Calculated properties

* gaseous WCp(NO), name: (cyclopentadienyl)(nitrosyl)tungsten: ωB97M-V//ωB97X-D3(BJ) (remark: not checked against measurements; a ground state's spin is unsure; spin-contaminated) IE_v 6.68 eV, adiabatic ionization energy (AIE) 6.54 eV, vertical electron affinity 1.21 eV, EA_adiab 1.39 eV